Simulation summary

According to r²SCAN, CaAu4Al8Si (P4mm) has a unscreened plasma energy of free electrons of 4.74 eV, a least unscreened plasma energy over polarisations of 3.02 eV, a lowest plasmon of 15.68 eV, a plasmonic quality −ε1/ε2 at 633 nm of 0.03, a sunlight absorbed by an opaque piece of 39 % and a daylight through a 10 nm film of 45 %.

According to r²SCAN, Sn₆Ni₆Sr (Immm) has a unscreened plasma energy of free electrons of 3.16 eV, a least unscreened plasma energy over polarisations of 2.49 eV, a lowest plasmon of 15.04 eV, a sunlight absorbed by an opaque piece of 46 %, a daylight through a 10 nm film of 26 % and a width of hyperbolic range of 0.00 eV.

At the r²SCAN level, Fe₆Ge₂B (P6̄2m) shows a unscreened plasma energy of free electrons of 3.26 eV, a least unscreened plasma energy over polarisations of 3.12 eV, a lowest plasmon of 21.11 eV, a plasmonic quality −ε1/ε2 at 633 nm of 0.08, a sunlight absorbed by an opaque piece of 40 % and a daylight through a 10 nm film of 19 %.

According to r²SCAN, GaZn₄Ni₅ (P4/mmm) has a unscreened plasma energy of free electrons of 6.02 eV, a least unscreened plasma energy over polarisations of 5.17 eV, a lowest plasmon of 14.94 eV, a plasmonic quality −ε1/ε2 at 633 nm of 0.60, a sunlight absorbed by an opaque piece of 37 % and a daylight through a 10 nm film of 38 %.

At the r2SCAN+rVV10 level, BiSb (P2/m) shows a unscreened plasma energy of free electrons of 1.97 eV, a least unscreened plasma energy over polarisations of 1.83 eV, a lowest plasmon of 14.48 eV, a plasmonic quality −ε1/ε2 at 633 nm of 0.17, a sunlight absorbed by an opaque piece of 30 % and a daylight through a 10 nm film of 9 %.

According to r²SCAN, Sn₂GaRh₄Y (R3̄m) has a unscreened plasma energy of free electrons of 4.23 eV, a least unscreened plasma energy over polarisations of 2.84 eV, a lowest plasmon of 13.66 eV, a plasmonic quality −ε1/ε2 at 633 nm of 0.00, a sunlight absorbed by an opaque piece of 45 % and a daylight through a 10 nm film of 31 %.

At the r²SCAN level, PdLi₃ (Fm3̄m) shows a unscreened plasma energy of free electrons of 5.80 eV, a lowest plasmon of 7.13 eV, a plasmonic quality −ε1/ε2 at 633 nm of 1.2, a sunlight absorbed by an opaque piece of 28 %, a daylight through a 10 nm film of 43 % and a mean interband ε2 from 800 to 2500 nm of 23.

At the r²SCAN level, CuPdLa (C2/m) shows a unscreened plasma energy of free electrons of 3.58 eV, a least unscreened plasma energy over polarisations of 3.25 eV, a lowest plasmon of 10.09 eV, a sunlight absorbed by an opaque piece of 44 %, a daylight through a 10 nm film of 28 % and a width of hyperbolic range of 0.00 eV.

At the r²SCAN level, ZrSc₂N₂ (Immm) shows a unscreened plasma energy of free electrons of 4.09 eV, a least unscreened plasma energy over polarisations of 2.33 eV, a lowest plasmon of 13.82 eV, a plasmonic quality −ε1/ε2 at 633 nm of 0.16, a sunlight absorbed by an opaque piece of 49 % and a daylight through a 10 nm film of 41 %.

According to r²SCAN, PdRh₃Y₂Ge₄ (P4̄m2) has a unscreened plasma energy of free electrons of 4.05 eV, a least unscreened plasma energy over polarisations of 2.53 eV, a lowest plasmon of 17.06 eV, a plasmonic quality −ε1/ε2 at 633 nm of 0.35, a sunlight absorbed by an opaque piece of 40 % and a daylight through a 10 nm film of 38 %.

At the r²SCAN level, CuPt₄Pd₃ (C2/m) shows a unscreened plasma energy of free electrons of 4.92 eV, a least unscreened plasma energy over polarisations of 4.25 eV, a plasmonic quality −ε1/ε2 at 633 nm of 0.99, a sunlight absorbed by an opaque piece of 22 %, a daylight through a 10 nm film of 20 % and a width of hyperbolic range of 0.00 eV.

According to r²SCAN, Pd4Pt3Zn2 (C2/m) has a unscreened plasma energy of free electrons of 4.35 eV, a least unscreened plasma energy over polarisations of 3.04 eV, a plasmonic quality −ε1/ε2 at 633 nm of 0.65, a sunlight absorbed by an opaque piece of 29 %, a daylight through a 10 nm film of 21 % and a width of hyperbolic range of 0.00 eV.